| compound | space group | functional | remark | result |
|---|---|---|---|---|
| monoclinic Sc1 Sr1 Te4 Y1 | P2/m, monoclinic | HSE06+SOC | - | thermopower S (undoped, best-conducting direction, 600 K) -14 μV K⁻¹; thermopower S (undoped, best-conducting direction, 900 K) -38 μV K⁻¹; intrinsic Seebeck coefficient along the second most conductive axis at 600 K 236 μV K⁻¹; intrinsic Seebeck coefficient along the second most conductive axis at 900 K 136 μV K⁻¹; intrinsic Seebeck coefficient along the least conductive principal axis at 600 K -114 μV K⁻¹; intrinsic Seebeck coefficient along the least conductive principal axis at 900 K -169 μV K⁻¹ |
| triclinic Ga2 Se3 Te1 Zn1 | P1, triclinic | r²SCAN+SOC | - | thermopower S (undoped, best-conducting direction, 900 K) -258 μV K⁻¹; intrinsic Seebeck coefficient along the second most conductive axis at 900 K -687 μV K⁻¹; intrinsic Seebeck coefficient along the least conductive principal axis at 900 K -776 μV K⁻¹ |
| tetragonal dimagnesium cobalt pentahydride | - | r²SCAN+SOC | The undoped crystal's own electrons and holes change the coefficient by 10 μV/K or more up to 10¹⁹ per cm³ at 600 K and up to 10²⁰ at 900 K, and the second set's often at heavier doping and lower temperature too. Those values, of which some even have their sign reversed, hang on the gap, and on giving electrons and holes the same relaxation time. r2SCAN usually makes a gap too narrow. HSE06 gives these bands a gap of 1.32 eV | intrinsic Saa(300 K) -355 μV K⁻¹; intrinsic Saa(600 K) -181 μV K⁻¹; intrinsic Saa(900 K) -133 μV K⁻¹; undoped c-axis Seebeck coefficient at room temperature -451 μV K⁻¹; undoped c-axis Seebeck coefficient at 600 K -264 μV K⁻¹; undoped c-axis Seebeck coefficient at 900 K -210 μV K⁻¹ |
| orthorhombic Ru2Ge3 | - | r²SCAN+SOC | The undoped crystal's own electrons and holes change the coefficient by 10 μV/K or more up to 10¹⁸ per cm³ at 600 K and up to 10¹⁹ at 900 K, and the second set's often at heavier doping and lower temperature too. Those values hang on the gap, and on giving electrons and holes the same relaxation time. In the DFT code and without spin-orbit coupling, HSE06 gives these bands a gap of 0.87 eV | 300 K thermoelectric power (TEP) without doping 671 μV K⁻¹; 600 K thermoelectric power (TEP) without doping 346 μV K⁻¹; 900 K thermoelectric power (TEP) without doping 228 μV K⁻¹ |
| RuSi4P4 | P1 | r²SCAN+SOC | - | thermopower S (undoped, best-conducting direction, 900 K) -670 μV K⁻¹; intrinsic Seebeck coefficient along the second most conductive axis at 900 K -180 μV K⁻¹; intrinsic Seebeck coefficient along the least conductive principal axis at 900 K -138 μV K⁻¹ |
| trigonal Ag1 O6 Te1 V1 | P-31c, trigonal | r²SCAN+SOC | The undoped crystal's own electrons and holes change the coefficient by 10 μV/K or more up to 10¹⁹ per cm³ at 300 K, up to 10²⁰ at 600 K and up to 10²¹ at 900 K, and the second set's often at heavier doping and lower temperature too. Those values, of which some even have their sign reversed, hang on the gap, and on giving electrons and holes the same relaxation time. r2SCAN usually makes a gap too narrow. HSE06 gives these bands a gap of 1.08 eV | intrinsic Saa(300 K) -157 μV K⁻¹; intrinsic Saa(600 K) -130 μV K⁻¹; intrinsic Saa(900 K) -119 μV K⁻¹; undoped c-axis Seebeck coefficient at room temperature 392 μV K⁻¹; undoped c-axis Seebeck coefficient at 600 K 333 μV K⁻¹; undoped c-axis Seebeck coefficient at 900 K 312 μV K⁻¹ |
| WP2 | Cmc21 | HSE06+SOC | - | intrinsic Saa(300 K) 3 μV K⁻¹; intrinsic Saa(600 K) 3 μV K⁻¹; intrinsic Saa(900 K) 1 μV K⁻¹; b-axis Seebeck coefficient αb (undoped, T = 300 K) -13 μV K⁻¹; b-axis Seebeck coefficient αb (undoped, T = 600 K) -23 μV K⁻¹; b-axis Seebeck coefficient αb (undoped, T = 900 K) -30 μV K⁻¹ |
| rhombohedral Ba1 Ge2 Li2 Mg2 | R-3m, rhombohedral | HSE06+SOC | - | 300 K thermoelectric power (TEP) without doping -55 μV K⁻¹; 600 K thermoelectric power (TEP) without doping -49 μV K⁻¹; 900 K thermoelectric power (TEP) without doping -46 μV K⁻¹ |